Calculated properties

Calculations on the thermal ALD process for MoSi₂ with MoCl₄ as the first precursor and Si₃H₈ as the second reactant on Si-terminated tetragonal MoSi₂(112) (doses: 10 Pa for 2 s then 100 Pa for 10 s, with 5 s purges) with a mean-field microkinetic model on r²SCAN+rVV10//rev-vdW-DF2 (worse than guessing on published processes) (remark: this model missed its lab check; some by-products' volatility is assumed; saturation is unsure, as dense layers rebuild the surface; self-limited growth; the amount may depend on the film's assumed reach) yield a net Mo growth per cycle (400 °C) of 8.1 atoms/nm² and a net Si growth per cycle (400 °C) of 16 atoms/nm². With a mean-field microkinetic model on RPBE//rev-vdW-DF2 (worse than guessing on published processes), we obtain for thermal ALD of Mo on Mo(110) from MoCp(CO)2(NO), then HI, then H2 (doses: 10 Pa for 2 s then 100 Pa for 10 s then 100 Pa for 10 s, with 5 s purges) (remark: this model missed its lab check; the model has no sink for the precursor's carbon, so any that stays limits growth; self-limited growth, with solid C favoured) a net Mo growth per cycle (400 °C) of 0.21 atoms/nm². With a mean-field microkinetic model on RPBE//rev-vdW-DF2 (worse than guessing on published processes), we obtain for Mo₃Si thermal ALD with alternating MoF₅ and SiH₃CH₃ pulses, MoF₅ first, on Si-terminated Mo₃Si(110) (doses: 10 Pa for 2 s then 100 Pa for 10 s, with 5 s purges) (remark: this model missed its lab check; growth from the precursor alone may be false; saturation is unsure, as dense layers rebuild the surface; no growth of Mo3Si; that may be false, as this functional puts deposition too far uphill; not yet steady) a net Mo growth per cycle (100 °C) of 0.00 atoms/nm² and a net Si growth per cycle (100 °C) of -0.023 atoms/nm².